Simulation summary

We ran PBEsol on Mo2Pt3Ni (space group P-6m2) and found that its computed energy band gap is 0.00 eV.

We ran LDA on calcium disulfide (space group I4/mcm) and found that its computed energy band gap is 0.82 eV.

When NiPt2Mg (space group C2/m) is calculated with r2SCAN+rVV10, the computed energy band gap is 0.00 eV.

When SrBaLi2P2 (space group P-3m1) is calculated with LDA, the computed energy band gap is 0.89 eV.

We ran PBEsol on Bi2SSe2 (space group Pnnm) and found that its computed energy band gap is 0.49 eV.

When ZrGd3O (space group P-4m2) is calculated with HSE12s, the computed energy band gap is 0.00 eV.

We ran HSE06 on Cu2BeSiSe4 (space group I-42m) and found that its computed energy band gap is 1.78 eV.

When IrB4 (space group R-3m) is calculated with HSE06, the computed energy band gap is 0.00 eV.